DFT results

We ran GGA-PBEsol on Be migration by the interstitial mechanism in monoclinic HfO2 [P21/c] (path: the lowest for long-range travel along one line, charge +2) (remark: not checked against measurements) and found that its Em is 0.62 eV.